Calculated properties

We ran DFT (r2SCAN) on a neutral Sr vacancy (site 1 of 2) in LiSr3Ru2O9 [No. 147] (periodic cell with 45 atoms) and found that its density of states within about 0.4 eV of the Fermi level is 0.541 states/eV per atom.